Calculated properties

| Formula | Space group | System | Functional | Remark | Formation energy [eV] |
|---|---|---|---|---|---|
| ZrSi3O8 | P3 | neutral missing silicon atom (site 3 of 3), 36-atom cell, μi = μi(pure element) | GGA-PBE | doubtful: it includes the strain energy of another functional's geometry | 13.34 |
| TaWS4 | P-3m1 | neutral S vacancy (site 1 of 4), 36-atom cell, from the pure elements | MACE-MPA-0 (machine-learned potential) | doubtful: it includes the strain energy of another functional's geometry | 2.26 |
| TaNbCN | P3m1 | neutral carbon on the nitrogen site (next to 3 Nb and 3 Ta), 32-atom cell, μi = μi(pure element) | optB88-vdW | doubtful: it includes the strain energy of another functional's geometry | 1.24 |
| willemite-II Si3N4 | I-43d | neutral H interstitial, 28-atom cell, Si-rich | MACE-MPA-0+D3(BJ) (machine-learned potential) | - | 0.22 |
| ScZrCu2 | P4/mmm | neutral missing scandium atom, 32-atom cell, μi = μi(pure element) | GGA-PBEsol | - | 2.27 |
| AlGaMgO4 | R3m | neutral Mg-on-Al antisite, 28-atom cell, from the pure elements | GGA-PBE | doubtful: it includes the strain energy of another functional's geometry | 2.50 |
| BaFeNiAl9 | P-6m2 | neutral Ni interstitial, 24-atom cell, from the pure elements | MACE-MPA-0 (machine-learned potential) | - | 0.46 |
| PbSnS2 | Amm2 | neutral lead on the sulfur site (5-fold site), 24-atom cell, μi = μi(pure element) | PET-OMat-S (machine-learned potential) | - | 2.30 |